When a freestanding 0.72 nm thick membrane with (100) surface orientation, made of cubic Cu (Fm-3m, no. 225) (4 atomic layers thick, top surface covered by an ordered oxygen overlayer at 7.8 atoms nm⁻², T = 300 K, current ∥ [011], from atomic-sphere projections) is calculated with DFT (r2SCAN), the fraction of the ballistic conductance carried by the adsorbed O atoms is 6.2 %, the G<sub>layer</sub>/G<sub>total</sub> (ballistic, layer 1 from the top) is 19.9 %, the G<sub>layer</sub>/G<sub>total</sub> (ballistic, layer 2 from the top) is 22.5 %, the G<sub>layer</sub>/G<sub>total</sub> (ballistic, layer 3 from the top) is 26.3 % and the G<sub>layer</sub>/G<sub>total</sub> (ballistic, layer 4 from the top) is 24.9 %.

When a freestanding 0.95 nm thick membrane with (111) surface orientation, made of cubic Au (Fm-3m, no. 225) (4 monolayers, 300 K, transport along [10-1], projected onto atomic spheres) is calculated with DFT (r2SCAN), the G<sub>layer</sub>/G<sub>total</sub> (ballistic, layer 1 from the top) is 26.4 % and the G<sub>layer</sub>/G<sub>total</sub> (ballistic, layer 2 from the top) is 23.6 %.

When a freestanding 1.21 nm thick membrane with (110) surface orientation, made of cubic Rh (Fm-3m, no. 225) (9 atomic layers thick, top surface covered by an ordered chlorine overlayer at 9.8 atoms nm⁻², T = 300 K, current ∥ [1-10], from atomic-sphere projections) is calculated with DFT (r2SCAN) (remark: magnetic here, unlike the bulk, perhaps spuriously; functionals differ widely on its moments; the adsorbed atoms are so close that they probably repel and overlap), the fraction of the ballistic conductance carried by the adsorbed Cl atoms is 2.3 %, the G<sub>layer</sub>/G<sub>total</sub> (ballistic, layer 1 from the top) is 10.4 %, the G<sub>layer</sub>/G<sub>total</sub> (ballistic, layer 2 from the top) is 11.8 %, the G<sub>layer</sub>/G<sub>total</sub> (ballistic, layer 3 from the top) is 11.9 %, the G<sub>layer</sub>/G<sub>total</sub> (ballistic, layer 4 from the top) is 9.8 % and the G<sub>layer</sub>/G<sub>total</sub> (ballistic, layer 5 from the top) is 10.9 %.

We ran DFT (r2SCAN) on a freestanding NW (wire axis ∥ [110], D = 1.24 nm) of tetragonal tantalum phosphide TaP (I4<sub>1</sub>md, no. 109) (longitudinal transport at 300 K, one 36-atom Ta<sub>18</sub>P<sub>18</sub> unit per period, from projections onto atom-centered spheres) (remark: partly reconstructed from the ideal cut; the k-mesh may miscount a channel) and found that its fraction of the ballistic conductance carried by undercoordinated atoms is 70.0 %.

We ran DFT (r2SCAN) on a freestanding 0.64 nm thick membrane with (110) surface orientation, made of cubic IrAl intermetallic (Pm-3m, no. 221) (3 atomic layers thick, top surface covered by an ordered oxygen overlayer at 7.9 atoms nm⁻², T = 300 K, current ∥ [001], from atomic-sphere projections) and found that its fraction of the ballistic conductance carried by the adsorbed O atoms is 5.4 %, its layer-resolved ballistic conductance fraction (layer 1 from the top, mixed Al–Ir plane) is 33.4 %, its layer-resolved ballistic conductance fraction (layer 2 from the top, mixed Al–Ir plane) is 29.4 % and its layer-resolved ballistic conductance fraction (layer 3 from the top, mixed Al–Ir plane) is 31.8 %.

We ran DFT (r2SCAN) on a freestanding 0.67 nm thick membrane with (110) surface orientation, made of cubic Mo (Im-3m, no. 229) (3 monolayers, 300 K, transport along [1-1-1], projected onto atomic spheres) and found that its G<sub>layer</sub>/G<sub>total</sub> (ballistic, layer 1 from the top) is 39.6 % and its G<sub>layer</sub>/G<sub>total</sub> (ballistic, layer 2 from the top) is 20.8 %.

We ran DFT (r2SCAN) on a freestanding 1.17 nm thick membrane with (001) surface orientation, made of tetragonal molybdenum silicide MoSi<sub>2</sub> (I4/mmm, no. 139) (conduction along [010] at 300 K, partitioned by atomic-sphere projection weights, slab of 9 atomic layers cleaved to leave Si 1.29 Å above the underlying Mo plane on each face) and found that its G<sub>layer</sub>/G<sub>total</sub> (ballistic, layer 1 from the top, Si) is 8.9 %, its G<sub>layer</sub>/G<sub>total</sub> (ballistic, layer 2 from the top, Mo) is 30.3 %, its G<sub>layer</sub>/G<sub>total</sub> (ballistic, layer 3 from the top, Si) is 0.6 %, its G<sub>layer</sub>/G<sub>total</sub> (ballistic, layer 4 from the top, Si) is 1.2 % and its G<sub>layer</sub>/G<sub>total</sub> (ballistic, layer 5 from the top, Mo) is 17.8 %.

We ran DFT (r2SCAN) on a free-standing 0.88 nm thick (100) film of CoSi (P213) (16 atomic layers, both faces Co/Si-terminated and cut 0.87 Å above the next Co/Si layer, 300 K, current along the less conductive in-plane <100> axis, by projection on atomic spheres) (remark: magnetic here, unlike the bulk, perhaps spuriously; functionals differ widely on its moments) and found that its G<sub>layer</sub>/G<sub>total</sub> (ballistic, layer 1 from the top, Co) is 11.1 %, its G<sub>layer</sub>/G<sub>total</sub> (ballistic, layer 2 from the top, Si) is 1.0 %, its G<sub>layer</sub>/G<sub>total</sub> (ballistic, layer 3 from the top, Si) is 1.8 %, its G<sub>layer</sub>/G<sub>total</sub> (ballistic, layer 4 from the top, Co) is 15.2 %, its G<sub>layer</sub>/G<sub>total</sub> (ballistic, layer 5 from the top, Co) is 11.1 % and its G<sub>layer</sub>/G<sub>total</sub> (ballistic, layer 6 from the top, Si) is 0.7 %.